DFT results

Cl as an interstitial at the interface of Si on Si0.75Ge0.25(001), 1.66×10¹⁴ per cm²
functional: HSE06
remark: the alloy is an ordered stand-in
segregation energy E_seg from the Si0.75Ge0.25 interior: -0.05 eV
segregation energy from bulk Si: -0.03 eV
E(solute in Si) − E(solute in Si0.75Ge0.25): -0.02 eV

crystalline chromium deposited on a-ZrO2, interfacial oxygen 7 nm⁻²
functional: r2SCAN
remark: a learned potential made the glass; this method failed its lab check
effective work function: 4.317 eV

monolayer InSe on TaC(100)
functional: r²SCAN+rVV10
unrelaxed interfacial cleavage energy: 0.550 J/m2
vertical distance between the monolayer and the surface: 3.066 Å
work function Φ of the contact: 3.598 eV
change in E_vac after adding the 2D layer: 0.541 eV

InAlAs (In content 25%)–InGaP (In content 81.25%) heterointerface, pseudomorphic on InP(001)
functional: HSE06 with spin–orbit coupling
CBO (In0.8125Ga0.1875P − In0.25Al0.75As): -0.444 eV
VBO (In0.25Al0.75As − In0.8125Ga0.1875P): 0.059 eV
calculated bandgap of In0.25Al0.75As: 1.753 eV
calculated bandgap of In0.8125Ga0.1875P: 1.368 eV

amorphous Hf2La2O7 on Si3Ge
functional: dielectric-dependent PBE0
remark: a learned potential made the glass; this method failed its lab check
calculated insulator band gap: 5.767 eV

pentatungsten trisilicide (100) on a potassium hexachlorostannate (100) substrate
functional: r²SCAN+rVV10
shortest interatomic distance across the interface: 2.49 Å
interface dipole: 0.87 eV

Pm-3m RuAl(110) on Ia-3d Gd3Ga5O12(110)
functional: r²SCAN+rVV10
remark: this method failed a lab check: work of separation
work of interfacial separation: 2.06 J/m2

PbZrO3/Ba0.5Ca0.5SnO3 on YLuO3(001)
functional: a dielectric-dependent hybrid with spin–orbit coupling
VBO (PbZrO3 − Ba0.5Ca0.5SnO3): 1.492 eV
calculated bandgap of PbZrO3: 3.461 eV
calculated bandgap of Ba0.5Ca0.5SnO3: 3.921 eV

Bi_Si substitutional defect at the interface of beta-Si3N4 on Si(111), 1.95×10¹⁴ per cm²
functional: HSE06
remark: a nearly equal site gives another shift; an idealized interface; this method failed its lab check
segregation energy from bulk Si: -0.60 eV
segregation energy E_seg from the β-Si3N4 bulk to the interface: -6.75 eV
ΔE_part = E_bulk(β-Si3N4) − E_bulk(Si): 6.15 eV
dopant-induced potential step at the Si3N4/Si interface (positive when Si3N4 bands rise relative to Si): 0.41 eV

NdCd(100) on an YAG(100) substrate
functional: r²SCAN+rVV10
remark: this method failed a lab check: work of separation
work of interfacial separation: 1.78 J/m2

Cr(110) on CaF2(111) (fluorite structure)
functional: r²SCAN+rVV10
remark: this method failed a lab check: a work of adhesion's change between two substrates
work of separation (WoS): 0.58 J/m2
work of adhesion (limited to the metal's work of cohesion): 0.58 J/m2
contact angle θ: 145 degrees

F-43m ZnS(110) on F-43m BeSe(110)
functional: r²SCAN+rVV10
work of separation (WoS): 1.49 J/m2
shortest interatomic distance across the interface: 2.08 Å
interface dipole: -0.15 eV

gallium nitride–a-Tm0.7Sc0.3O0.91N0.39 interface
functional: r2SCAN
remark: a learned potential made the glass
mass density of the insulator: 7.663 g/cc
electronic contribution to the insulator's dielectric constant: 4.720

P3221 SiO2(10-10) on P21/c TaON(100)
functional: r²SCAN+rVV10 with HSE06 band edges
VBO (SiO2 − TaON): -2.04 eV
CBO (SiO2 − TaON): 2.75 eV

largely disordered La3Ni deposited on a-Al2O3, interfacial oxygen 4.5 nm⁻²
functional: r2SCAN
remark: a learned potential made the glass; this method failed its lab check
effective work function: 3.086 eV

TaCr2 in contact with gallium arsenide (100)
functional: r2SCAN
specific interfacial energy: 1.06 J/m2

thorium(100) on a barium hydride iodide (001) substrate
functional: r²SCAN+rVV10
remark: this method failed a lab check: work of separation
work of interfacial separation: 0.47 J/m2

P63/mmc NiAs(10-10) on P-3m1 Ba3MgNb2O9(11-20)
functional: r²SCAN+rVV10
remark: this method failed a lab check: work of separation
work of interfacial separation: 0.64 J/m2

rhombohedral barium titanate (11-20) on a lanthanum vanadate (010) substrate
functional: r²SCAN+rVV10
work of interfacial separation: 1.39 J/m2
shortest interatomic distance across the interface: 2.19 Å
interface dipole: -0.22 eV

HfGe2 on ZnO(0001)
functional: r²SCAN with HSE06 band edges
remark: this method failed its lab check
electron barrier height: -0.75 eV
hole barrier height: 3.25 eV

SnP3 on Si(111)
functional: r2SCAN
specific interfacial energy: 0.40 J/m2

Cmcm Ta3N5(001) on P21/c Ba2TiO4(10-1)
functional: r²SCAN+rVV10
work of interfacial separation: 1.79 J/m2
shortest interatomic distance across the interface: 1.93 Å
interface dipole: 0.47 eV

C49-TiSi2 on Si(110), with segregated Al
functional: r2SCAN
specific interfacial energy: 1.20 J/m2

AlInN2(010) [wurtzite (10-10)] with a magnesium cyanamide (11-20) overlayer
functional: r²SCAN+rVV10 with HSE06 band edges
VBO (MgCN2 − AlInN2): -0.77 eV
CBO (MgCN2 − AlInN2): 1.74 eV

P63/mmc MoTe2(0001) on F-43m GaN(110)
functional: r²SCAN+rVV10
work of interfacial separation: 0.50 J/m2
shortest interatomic distance across the interface: 3.02 Å
interface dipole: -0.62 eV

crystalline Hf3TaC4 deposited on a-ZrO2
functional: r²SCAN with HSE06 band edges
remark: a learned potential made the glass; doubtful
hole barrier height: 3.793 eV

lutetium pyrosilicate (110) on a cubic zinc sulfide (110) substrate
functional: r²SCAN+rVV10
work of interfacial separation: 0.60 J/m2
shortest interatomic distance across the interface: 2.08 Å
interface dipole: -0.70 eV

F-43m ZnSe(110) on P2/c GdTaO4(001)
functional: r²SCAN+rVV10
work of interfacial separation: 0.57 J/m2
shortest interatomic distance across the interface: 1.96 Å
interface dipole: 0.52 eV

YPt3(100) on a lead chloride (100) substrate
functional: r²SCAN+rVV10
shortest interatomic distance across the interface: 2.48 Å
interface dipole: -0.88 eV

gallium nitride–a-Ca0.6Ti0.4O1.4 interface
functional: r²SCAN with hybrid band edges
remark: a learned potential made the glass
VBO (GaN − Ca0.6Ti0.4O1.4): 1.229 eV

substitutional B on the Al, Ga or In site at the In0.5Al0.5As/In0.5Ga0.5As(001) heterointerface, 1.44×10¹⁴ per cm²
functional: HSE06
E(Ga site, bulk In0.5Ga0.5As) − E(main interface site): 0.00 eV
energy difference ΔE when replacing Ga in the fourth In0.5Ga0.5As atomic layer, measured from the main interface site: 0.00 eV
E_rel (Ga site, In0.5Ga0.5As atomic layer 2, main interface site = 0): 0.02 eV
E(Al site, bulk In0.5Al0.5As) − E(main interface site): 0.07 eV

K0.5Ag0.5SbO3/KTa0.25Nb0.75O3 on K0.5Ag0.5SbO3(001)
functional: a dielectric-dependent hybrid with spin–orbit coupling
remark: this method failed a lab check: barrier for electrons
CBO (KTa0.25Nb0.75O3 − K0.5Ag0.5SbO3): 1.466 eV